Calculated properties

Within r2SCAN, Ca16 Cu1 O32 Si7 [P1, #1] is found to have a compression modulus of 107 GPa.